Simulation summary

Pb2Sn4S3Se3 (P-3m1), (10-10) surface, 7.2 Å film by HSE -> E_vac − E_CBM 4.23 eV